Calculated properties

* MeNH2 adsorbed on bare TiN(100), associative (non-dissociative) adsorption at 0.86 nm⁻²: RPBE (remark: the program warned about an electronic state) shortest bond from adsorbate N to surface Ti 2.40 Å